Cs2AuAs (space group Cmcm, no. 63) by r2SCAN -> computed minimum direct band gap 1.241 eV
SbNi2GaO6 (space group R3) by PBEsol -> C33 269.8 GPa, C44 86.66 GPa, maximum spin magnetic moment on a single atom 1.430 μ_B, ν_VRH 0.316, longitudinal sound speed in the polycrystalline material 6.813 km/s, transverse wave speed cT in a polycrystalline solid 3.531 km/s
Cs2InH5 (space group P4/mmm, no. 123), uniaxial [110] strain of +1% by mTASK (remark: doubtful: the differences between the cells may be largely numerical noise or rounding) -> average electron effective mass 0.58 mₑ
L12 NbRu3, uniaxial [110] strain of +1.2% by vdW-DF -> N(E) within ~0.2 eV of EF 1.150 states/eV per atom, ⟨vF⟩ 4.713 10⁵ m/s
TiMn4Al (space group F-43m, no. 216), under biaxial strain of -1.5% in the (111) plane by PBEsol -> N(E) within ~0.2 eV of EF 1.243 states/eV per atom, ΔE vs. the undeformed cell 6.720 meV per atom, average in-plane normal stress (+ tensile, − compressive) -5.941 GPa
Sn4Se3Te, sheet by LDA -> EA 3.78 eV
ordered Mg0.5Cd0.5Se (space group P-6m2, no. 187) by PBEsol (remark: doubtful: the gap is so narrow that the bands may be crossed or inverted) -> computed minimum direct band gap 0.538 eV
Fe5Ga4Si (space group P4/mmm) by PET-OMat-S (machine-learned potential) -> lowest optical-branch frequency at the BZ center (negative for an imaginary mode) 76.61 cm^-1
HfZrCuAuSn4 (space group Pmm2, no. 25) by r2SCAN -> V/N 20.6 Å³/atom
ordered Cd0.75Zn0.25S0.75Te0.25 (space group P3m1, no. 156) by HSE06 -> computed bandgap 0.64 eV
Sr2BiSbO6 (space group R-3, no. 148), external pressure of 8 GPa by r2SCAN -> hole effective mass (harmonic mean over directions) 1.029 mₑ
Nb2Ni (space group Cmmm, no. 65), Cmmm ordered phase by r2SCAN+rVV10 -> N(E) within ~0.4 eV of EF 1.035 states/eV per atom, energy relative to the Fmmm ordering 95.27 meV per atom
δ-Al3Ni2 (space group P-3m1), +4.5% shear strain between [1-100] and [11-20] by PBEsol -> N(E) within ~0.2 eV of EF 0.267 states/eV per atom, ΔE vs. the undeformed cell 7.065 meV per atom, shearing stress (τ) 3.742 GPa
MgMnO3 (space group Cmcm) by PBEsol+SOC (remark: not the ground state) -> net magnetic moment μ 0.60 μ_B/atom
Ca2BiTaO6 (space group Fm-3m, no. 225) by TPSS (remark: doubtful) -> average electron effective mass 0.56 mₑ
YTiPt6 (space group P4/mmm, no. 123) by HSE03 -> V/N 16.0 Å³/atom